With PBEsol on HSE06 geometries, we obtain for Co substituting for Si (Co(Si)) in 4H-silicon carbide (4H polytype, charge 0, spin 1/2, on the hexagonal site of Si, about Cs symmetry, nucleus: Si with 4 C at 1.88 to 1.90 Å, 3.08 Å from the atom with the most spin, mean of 2 alike) (remark: may be spin-contaminated; the isotropic part lacks core polarization) a Si-29 contact hyperfine constant of -4.48 MHz and an axial component b of the ²⁹Si hyperfine tensor (A∥ = a + 2b) of 0.08 MHz.

Calculations on a H–Fe defect pair (Hᵢ–Feᵢ) in c-silicon (charge +1, spin 1, about Cs symmetry, nucleus: Si with 1 H at 1.72 Å, 1 Fe at 2.30 Å and 4 Si at 2.35 to 2.55 Å, 2.3 Å from the atom with the most spin) with DD-PBE0 on HSE06 geometries (remark: the isotropic part lacks core polarization) yield a Si-29 contact hyperfine constant of 20.7 MHz and an axial component b of the ²⁹Si hyperfine tensor (A∥ = a + 2b) of -2.42 MHz.

With r2SCAN on HSE06 geometries, we obtain for P substituting for Si (P(Si)) in sinoite (disilicon dinitride oxide) (charge 0, spin 1/2, about C1 symmetry, nucleus: Si with 1 O at 1.65 Å and 3 N at 1.72 to 1.73 Å, 3.02 Å from the atom with the most spin) (remark: this charge is never the stable one; the isotropic part lacks core polarization) a Si-29 contact hyperfine constant of 5.73 MHz and an axial component b of the ²⁹Si hyperfine tensor (A∥ = a + 2b) of -0.98 MHz.

With PBEsol on HSE06 geometries, we obtain for a H–vacancy defect pair (Hᵢ–V(Si)) in zinc blende SiGe (an ordered alloy, charge -2, spin 1/2, about Cs symmetry, nucleus: Si with 4 Ge at 2.40 to 2.42 Å, 6.3 Å from the atom with the most spin, mean of 2 alike) (remark: the isotropic part lacks core polarization) a Si-29 contact hyperfine constant of -10.4 MHz and an axial component b of the ²⁹Si hyperfine tensor (A∥ = a + 2b) of -1.96 MHz.

With r2SCAN on HSE06 geometries, we obtain for Fe substituting for Si (Fe(Si)) in low quartz (silica) (charge -2, spin 2, about C2 symmetry, nucleus: Si with 4 O at 1.56 to 1.65 Å, 3.11 Å from the atom with the most spin, mean of 2 alike) (remark: the isotropic part lacks core polarization) a Si-29 contact hyperfine constant of -4.69 MHz and an axial component b of the ²⁹Si hyperfine tensor (A∥ = a + 2b) of -0.53 MHz.

Calculations on Ta substituting for Si (Ta(Si)) in β-silicon nitride (P6₃/m) (charge 0, spin 1/2, about Cs symmetry, nucleus: Si with 4 N at 1.69 to 1.77 Å, 2.97 Å from the atom with the most spin) with PBEsol on HSE06 geometries (remark: the isotropic part lacks core polarization) yield a Si-29 contact hyperfine constant of -48.4 MHz and an axial component b of the ²⁹Si hyperfine tensor (A∥ = a + 2b) of -1.16 MHz.